With ωB97M-V//ωB97X-D3(BJ), we obtain for the exchange reaction TiI4(g) + Al(C2H5)3(g) → Ti(C2H5)I3(g) + Al(C2H5)2I(g) (remark: not checked against measurements) a transition-state enthalpy at 298 K (relative to the separated reactants, singlet path, step 2 of 2) of -17.8 kJ/mol. Calculations on the gas-phase silylation Rh(acac)(cod) + Si2H6 → Rh(SiH3)(cod) + SiH3OC(CH3)(CHC(CH3)(O)) (acac: acetylacetonate, cod: 1,5-cyclooctadiene) with PBE0-D3(BJ)//ωB97X-D3(BJ) (remark: not checked against measurements; a far lower saddle may exist) yield a transition-state enthalpy at 298 K (relative to the separated reactants, singlet path, step 1 of 2) of 42.7 kJ/mol. Calculations on Ru(CO)3 + CH3CH2I → Ru(C2H5)I(CO)3 (gas phase, oxidative addition) with PBE0-D3(BJ)//ωB97X-D3(BJ) (remark: the same calculation in ωB97M-V missed its lab check on activation energies; a lower saddle may exist; part of the path wasn't followed, so the barrier may be higher; backside and radical paths weren't searched) yield a transition-state enthalpy at 298 K (relative to the separated reactants, singlet path) of -72.7 kJ/mol. Calculations on the exchange reaction MoF6(g) + AlH3(g) → MoHF5(g) + AlH2F(g) with PW6B95-D3(BJ)//ωB97X-D3(BJ) (remark: not checked against measurements) yield a transition-state enthalpy at 298 K (relative to the separated reactants, singlet path, step 2 of 2) of -104.5 kJ/mol. With PW6B95-D3(BJ)//ωB97X-D3(BJ), we obtain for the exchange reaction Ti(CH3)Cl3(g) + AlH3(g) → TiHCl3(g) + AlH2(CH3)(g) (remark: not checked against measurements; a lower saddle may exist) a transition-state enthalpy at 298 K (relative to the separated reactants, singlet path, step 1 of 2) of -9.2 kJ/mol. Calculations on RhCl(PF3)2 + H2 → RhH2Cl(PF3)2 (gas phase, oxidative addition) with r2SCAN-D4//ωB97X-D3(BJ) (remark: the same calculation in ωB97M-V missed its lab check on activation energies) yield a transition-state enthalpy at 298 K (relative to the separated reactants, singlet path, step 2 of 2) of -39.8 kJ/mol. Calculations on the gas-phase ligand exchange WH2Cp2 + AlH3 → WH3Cp + AlH2Cp with r2SCAN-D4//ωB97X-D3(BJ) (remark: not checked against measurements; one step's saddle wasn't found in DFT; strong spin-orbit coupling is left out) yield a transition-state enthalpy at 298 K (relative to the separated reactants, singlet path, step 1 of 2) of 46.6 kJ/mol. Calculations on the gas-phase ligand exchange Ru(dmpd)2 + AlH3 → RuH(dmpd) + AlH2(dmpd) (dmpd: 2,4-dimethylpentadienyl) with ωB97M-V//ωB97X-D3(BJ) (remark: not checked against measurements; one step's saddle wasn't found in DFT) yield a transition-state enthalpy at 298 K (relative to the separated reactants, singlet path, step 1 of 2) of 21.9 kJ/mol. With PBE0-D3(BJ)//ωB97X-D3(BJ), we obtain for the exchange reaction TiI4(g) + TiCl4(g) → TiClI3(g) + TiCl3I(g) (remark: not checked against measurements) a transition-state enthalpy at 298 K (relative to the separated reactants, singlet path, step 2 of 2) of 9.4 kJ/mol. With ωB97M-V//ωB97X-D3(BJ), we obtain for the gas-phase reaction HfCp2Cl2 + HOSiH2OSiH2OH → Hf(OSiH2OSiH2OH)CpCl2 + CpH (path: direct proton transfer from the second OH; second reactant: a molecular model of a pair of neighbouring silanols; surface modeled: silica) (remark: not checked against measurements; part of the path wasn't followed, so the barrier may be higher; a far lower saddle may exist) a transition-state enthalpy at 298 K (relative to the separated reactants, singlet path, step 1 of 2) of 35.6 kJ/mol. With PBE0-D3(BJ)//ωB97X-D3(BJ), we obtain for MoCl4 + SiH4 → MoH(SiH3)Cl4 (gas phase, oxidative addition) (remark: the same calculation in ωB97M-V missed its lab check on activation energies; part of the path wasn't followed, so the barrier may be higher) a transition-state enthalpy at 298 K (relative to the separated reactants, singlet path) of 121.0 kJ/mol. With ωB97M-V//ωB97X-D3(BJ), we obtain for MoO2Br2 + HCHO → Mo(HCOO)(OH)Br2 (addition, gas phase) (remark: not checked against measurements) a transition-state enthalpy at 298 K (relative to the separated reactants, triplet path, step 1 of 2) of 217.5 kJ/mol. With PBE0-D3(BJ)//ωB97X-D3(BJ), we obtain for MoOCl3 + BH3 → MoH(BH2O)Cl3 (addition, gas phase) (remark: not checked against measurements; part of the path wasn't followed, so the barrier may be higher) a transition-state enthalpy at 298 K (relative to the separated reactants, doublet path, step 2 of 2) of -28.7 kJ/mol. Calculations on the gas-phase ligand exchange Ir(acac)(CO)2 + AlI3 → IrI(CO)2 + Al(acac)I2 (acac: acetylacetonate) with r2SCAN-D4//ωB97X-D3(BJ) (remark: not checked against measurements; one step's saddle wasn't found in DFT) yield a transition-state enthalpy at 298 K (relative to the separated reactants, singlet path, step 1 of 2) of -74.2 kJ/mol. With PBE0-D3(BJ)//ωB97X-D3(BJ), we obtain for RhCl3 + SiH4 → RhH(SiH3)Cl3 (gas phase, oxidative addition) (remark: the same calculation in ωB97M-V missed its lab check on activation energies; a ground state's spin is unsure) a transition-state enthalpy at 298 K (relative to the separated reactants, singlet path, step 1 of 2) of -54.4 kJ/mol. With PW6B95-D3(BJ)//ωB97X-D3(BJ), we obtain for Co(CO)2(NO) + SiH2Cl2 → CoH(SiHCl2)(CO)2(NO) (gas phase, oxidative addition) (remark: the same calculation in ωB97M-V missed its lab check on activation energies; the saddle lies below the product; spin-contaminated; part of the path wasn't followed, so the barrier may be higher) a transition-state enthalpy at 298 K (relative to the separated reactants, singlet path) of -48.0 kJ/mol. Calculations on the gas-phase reaction Ru(C2H5)Cp(CO)2 + HOSiH2OSiH2OH → Ru(OSiH2OSiH2OH)Cp(CO)2 + C2H6 (second reactant: a molecular model of a pair of neighbouring silanols; surface modeled: silica) with PW6B95-D3(BJ)//ωB97X-D3(BJ) (remark: not checked against measurements; a proton relay through the neighboring OH wasn't searched, and can be far lower; a lower saddle may exist) yield a transition-state enthalpy at 298 K (relative to the separated reactants, singlet path, step 1 of 2) of 116.8 kJ/mol. Calculations on the gas-phase ligand exchange TiCpCl3 + AlH3 → TiHCpCl2 + AlH2Cl with PBE0-D3(BJ)//ωB97X-D3(BJ) (remark: not checked against measurements) yield a transition-state enthalpy at 298 K (relative to the separated reactants, singlet path, step 2 of 2) of -78.1 kJ/mol. With ωB97M-V//ωB97X-D3(BJ), we obtain for the gas-phase reaction HN(CH3)2 + Si(OH)3(Si(OH)3) → SiH(OH)3 + Si(OH)3(N(CH3)2) (second reactant: a molecular model of an oxygen vacancy, which is an Si-Si bond; surface modeled: silica) (remark: not checked against measurements) a transition-state enthalpy at 298 K (relative to the separated reactants, singlet path, step 1 of 2) of 45.9 kJ/mol. With r2SCAN-D4//ωB97X-D3(BJ), we obtain for the protolytic elimination of HBr from TaBr5 + N2H4 to form Ta(NH2NH)Br4 in the gas phase (remark: the same calculation in ωB97M-V missed its lab check on activation energies) a transition-state enthalpy at 298 K (relative to the separated reactants, singlet path, step 2 of 2) of -58.7 kJ/mol. With ωB97M-V//ωB97X-D3(BJ), we obtain for the gas-phase ligand exchange Ir(acac)(CO)2 + Si2H6 → IrH(CO)2 + CH3C(O)CHC(CH3)OSiH2SiH3 (acac: acetylacetonate) (remark: not checked against measurements) a transition-state enthalpy at 298 K (relative to the separated reactants, singlet path, step 2 of 2) of 88.5 kJ/mol. Calculations on the homogeneous gas-phase silylation step PtCl2(CO)2 + SiH4 → Pt(SiH3)Cl(CO)2 + HCl with ωB97M-V//ωB97X-D3(BJ) (remark: not checked against measurements) yield a transition-state enthalpy at 298 K (relative to the separated reactants, singlet path, step 2 of 2) of 89.2 kJ/mol. Calculations on the exchange reaction WOCl4(g) + AlH3(g) → WH(O)Cl3(g) + AlH2Cl(g) with PW6B95-D3(BJ)//ωB97X-D3(BJ) (ωB97X-V for some structures) (remark: not checked against measurements) yield a transition-state enthalpy at 298 K (relative to the separated reactants, singlet path, step 2 of 2) of -85.1 kJ/mol. Calculations on the gas-phase ligand-transfer reaction leading from MoF6 + Al(N(CH3)2)3 to Mo(N(CH3)2)F5 + Al(N(CH3)2)2F with ωB97M-V//ωB97X-D3(BJ) (remark: not checked against measurements) yield a transition-state enthalpy at 298 K (relative to the separated reactants, singlet path, step 2 of 2) of -118.5 kJ/mol.